First-principles data

Crystal; System; Functional; Remark; Initial-state O 1s binding-energy shift (relative to its element's mean in the defect-free film) [eV]; Initial-state O 1s binding-energy shift (relative to the same atom without the defect) [eV]
low-density a-InGaZnO4 (ρ = 5.53 g/cm³); "O atom (bonded to 2 In and 1 Zn; 3.93 Å from the defect) at an O vacancy holding one H (charge +1; as H on metal; the missing O was bonded to 1 In, 1 Ga and 1 Zn; nearest metals Zn at 1.9 Å, In at 2.1 Å, Ga at 2.7 Å, Zn at 3.4 Å and Zn at 3.4 Å)"; DFT (r2SCAN); "not checked against measurements; a learned potential made the glass; includes a lasting rearrangement of the glass; without the cell's charged background, about 0.2 eV higher per unit of positive charge; with the core hole its sign may differ"; -0.71; -0.12